{"compound": "Si(100)-(2×1), with one F on each dimer atom", "system": "etch step (*Si)SiF3 + HCl(g) → *SiH + SiClF3(g) (HCl breaking the last Si-Si back bond; once the site has reacted with 2 F2), 1.18 nm² cell", "method": "HSE06-D3(BJ)//r²SCAN+rVV10", "remark": "r2SCAN+rVV10 missed its lab check on barriers; may include the relief of strain in an etched pit", "Ea,rev (from adsorbed products) [eV]": 3.02}
{"compound": "α-cristobalite SiO2(101) with 4.9 single silanols per nm²", "system": "C atom (in a molecule with no bond to the surface; bonded to 2 H and 2 C; C-C 1.52 to 1.53 Å) of intact adsorbed BuPO3H2, coverage 0.61 per nm²", "method": "PBEsol ΔSCF on r²SCAN+rVV10 geometries", "remark": "its lab check passed, but had no case like this", "C 1s BE (vs. E_vac of the adsorbate-free surface, one-point calibration to experiment) [eV]": 290.36}
{"compound": "InGaZnO4 (amorphous, quench rate = 270 K/ps)", "system": "O atom (bonded to 1 Ga and 3 Zn; 3.16 Å from the defect) at interstitial H (charge -1; as a hydroxyl; nearest metals Zn at 2.4 Å, Zn at 2.5 Å, In at 2.7 Å, In at 2.8 Å and Ga at 3.2 Å)", "method": "LAK on r²SCAN geometries", "remark": "such values missed their lab check; a learned potential made the glass; metals trap two of the electrons, and in HSE06 such forms are almost never as stable as charge +1", "C_Q(¹⁷O) [MHz]": 1.72}
{"compound": "monoclinic HfO2", "space_group": "P21/c", "system": "Ir on Hf's site, net spin 0 μB at charge +1 and 1 μB at charge 0", "method": "HISS", "remark": "the spin is unsure; a lower electronic state was found; such values missed their lab check", "emission bandwidth at 0 K for electron capture by a center of charge +1 [eV]": 0.58}
{"compound": "atomic carbon adsorbed as a layer on Al-terminated θ-CuAl2(001)", "system": "1.46 nm² surface supercell", "method": "rev-vdW-DF2", "remark": "not checked against measurements; the surface itself rearranges; at best metastable in rev-vdW-DF2", "E_form per adsorbate (mean, 12.3 nm⁻², reference states CH4(g), H2(g)) [eV]": 2.23}
{"compound": "rearranged form of bare β-Ga2O3(010), after replacing 2.9 O per nm² by 2 Br each", "system": "reaction O(surface) + 2 HBr(g) → 2 Br(surface) + H2O(g), 1.37 nm² cell", "method": "r²SCAN+rVV10", "remark": "not checked against measurements; a rebuilt layer, which a real surface needn't reach", "coverage-averaged reaction energy, 0 → this coverage [eV]": -2.68, "mean energy of reaction for raising the coverage from 0.7 per nm² to this value [eV]": -2.44}
{"compound": "C at the asymmetric 22° grain boundary (10 -9 -1 7)/(5 -11 6 7) in hcp Ru", "system": "lowest arrangement found, 6.75 solute atoms per nm²", "method": "RPBE", "remark": "not checked against measurements", "mean solute segregation energy relative to the most stable bulk Ru site (negative for binding) [eV]": -1.17}
{"compound": "HfZrO4", "space_group": "Pc", "system": "Si–H defect pair (Si_Hf–H_i), polar orthorhombic phase, alternating Hf/Zr (001) layers, charge state +1", "method": "r2SCAN meta-GGA", "remark": "such values missed their lab check", "O 1s XPS binding energy shift from the pristine host (initial-state approximation, one atom 1.0 Å away from the defect center) [eV]": 1.35, "O 1s XPS binding energy shift from the pristine host (initial-state approximation, one atom 1.8 Å away from the defect center) [eV]": 0.01, "O 1s XPS binding energy shift from the pristine host (initial-state approximation, one atom 2.2 Å away from the defect center) [eV]": 0.07, "O 1s XPS binding energy shift from the pristine host (initial-state approximation, one atom 2.3 Å away from the defect center) [eV]": -0.40, "mean initial-state O 1s binding energy shift of 2 atoms at 2.4 Å from the defect centre, relative to the pristine crystal [eV]": 0.22, "O 1s XPS binding energy shift from the pristine host (initial-state approximation, one atom 2.8 Å away from the defect center) [eV]": 0.39}
{"compound": "ALD surface step ScCl* + H* → Sc* + HCl* on the Al/Sc-terminated Al3Sc(111) slab", "method": "harmonic transition-state theory on optB88-vdW//rev-vdW-DF2", "remark": "the same calculation in rev-vdW-DF2 missed its lab check on barriers; no saddle, and the path may rise further", "log10 of the forward reaction rate per site in s⁻¹ at unit coverages and 200 °C": -17.4, "log10 of the forward reaction rate per site in s⁻¹ at unit coverages and 300 °C": -11.8, "log10 of the forward reaction rate per site in s⁻¹ at unit coverages and 400 °C": -7.9, "log₁₀(k_−1/s⁻¹), reverse step, per site with θ = 1 for each reacting adsorbate, T = 300 °C": 11.8}
{"compound": "gaseous SiEt3⁻", "system": "singlet, anion of: triethylsilicon", "method": "ωB97X-D3(BJ)", "charge on the Si atom from Hirshfeld population analysis (HPA) [e]": -0.12, "net Hirshfeld charge on each C2H5 ligand [e]": -0.29}
{"compound": "Zr at the Σ5 (210)/[001] symmetric tilt GB in body-centred cubic Mo", "system": "0.89 nm² per solute atom", "method": "r2SCAN meta-GGA", "remark": "only its sign was checked against measurements", "Rice-Wang embrittlement energy per solute atom, signed negative for embrittlers and positive for cohesion enhancers, solute not redistributed after cleavage [eV]": -0.34, "change in work of separation per area, solute retained at the site exposed by cleavage [J/m²]": -0.06}
{"compound": "F transfer from Al(N(CH3)2)3F* to the Al-terminated γ-TiAl(110) surface to give Al(N(CH3)2)3* and F*", "method": "r²SCAN+rVV10//rev-vdW-DF2", "remark": "the same calculation in rev-vdW-DF2 missed its lab check; the slab's lower magnetic state isn't used", "activation barrier relative to the adsorbed reactant [eV]": 0.70}